Computed values

Calculations on an O atom (bonded to 3 Ga; 2.86 Å from the defect) at an O vacancy holding one H (charge +1; as H on metal; the missing O was bonded to 3 Ga; nearest metals Ga at 1.7 Å, Ga at 1.9 Å, Ga at 2.1 Å, Ga at 3.3 Å and Ga at 3.4 Å) in Ga$_2$O$_3$ in the amorphous phase with HSE06 on r²SCAN geometries (remark: such values missed their lab check; a learned potential made the glass) yield a ¹⁷O quadrupole coupling constant (C_Q) of 6.65 MHz.
Calculations on a neutral Rh atom interacting with a neutral Au atom in vacuum (lowest-lying state found, measured from the free-atom dissociation limit) with scalar-relativistic r²SCAN (remark: not checked against measurements) yield a potential energy of interaction with the atoms 1.5 Å apart of 27.29 eV, a potential energy of interaction with the atoms 1.6 Å apart of 16.60 eV, a potential energy of interaction with the atoms 1.8 Å apart of 5.023 eV, a potential energy of interaction with the atoms 2 Å apart of 0.118 eV, a potential energy of interaction with the atoms 2.2 Å apart of -1.875 eV and a potential energy of interaction with the atoms 2.4 Å apart of -2.468 eV.